First-principles data

amorphous SiO<sub>2</sub> with 4.1×10¹⁴ OH/cm², reaction O-H* + HfCp2Me2 → O-Hf(C5H5)2Me* + CH4 (HfCp2Me2 = bis(cyclopentadienyl)dimethylhafnium), 1.45 nm² slab cell, gas phase at 10 Pa by transition-state theory on optB88-vdW//r2SCAN+rVV10 (remark: not checked against measurements; one patch of a glass that a learned potential made; the slab has a lower form) → Arrhenius desorption energy E<sub>des</sub> of the gaseous product, T = 250 °C 0.11 eV, 250 °C desorption rate constant of the gaseous product, as log10(k/s⁻¹) 11.6
amorphous HfO<sub>2</sub> with 6.7×10¹⁴ OH/cm², reaction O-H* + HfCl4 → O-HfCl3* + HCl at a full inhibitor layer of butanethiol (bound by BuSH + OH* → C4H9S* + H2O; 3.3 per nm²), less one molecule per cell,, 1.19 nm² slab cell, gas phase at 10 Pa by transition-state theory on r2SCAN+rVV10 (remark: not checked against measurements; one patch of a glass that a learned potential made; the separated products may be too high; with estimated vibrations) → Arrhenius desorption energy E<sub>des</sub> of the gaseous product, T = 250 °C 0.56 eV, lg(A/s⁻¹), desorption of the gaseous product, T = 250 °C 14.2, 250 °C desorption rate constant of the gaseous product, as log10(k/s⁻¹) 8.9
amorphous Si3N4 with 4.3 NH2 and 4.3 NH per nm², reaction N-H* + CoCp2 → N-Co(C5H5)* + CpH (CoCp2 = bis(cyclopentadienyl)cobalt), 1.16 nm² cell, gas at 10 Pa by transition-state theory on optB88-vdW//r2SCAN+rVV10 (remark: not checked against measurements; its edge-sharing tetrahedra may be unusually reactive; its electronic state is in doubt; one patch of a glass that a learned potential made; the slab has a lower form) → Arrhenius desorption energy E<sub>des</sub> of the gaseous product, T = 250 °C 1.76 eV, 250 °C desorption rate constant of the gaseous product, as log10(k/s⁻¹) 2.3
amorphous Al2O3 with 7.2 OH per nm², reaction O-H* + Ta(NMe2)5 → O-Ta(NMe2)4* + HNMe2 (Ta(NMe2)5 = pentakis(dimethylamido)tantalum), 1.11 nm² cell, gas at 10 Pa by transition-state theory on r2SCAN+rVV10 (remark: not checked against measurements; one patch of a glass that a learned potential made; other bonds change too; the slab has a lower form) → Arrhenius desorption energy E<sub>des</sub> of the gaseous product, T = 250 °C 0.77 eV, lg(A/s⁻¹), desorption of the gaseous product, T = 250 °C 18.3, 250 °C desorption rate constant of the gaseous product, as log10(k/s⁻¹) 11.0